According to AM05, Y2Ag2MgSn (P3m1) (1 + 1 superlattice) (remark: doubtful: it includes the strain energy of another functional's geometry) has a heat of formation of -0.37 eV/atom.
According to PBE+D3(BJ), a two-dimensional structure of Zn₂PBr (bilayer, one layer rotated by 180°, Br directly above Zn) (remark: doubtful) has an E_vac − E_VBM of 4.05 eV.